When Al7PSb6 (I-4m2) is calculated with HSE06, the calculated band gap is 1.46 eV.

We ran GGA-PBEsol on HgZn4Te5 (R3m) and found that its elastic Debye temperature is 199.2 K.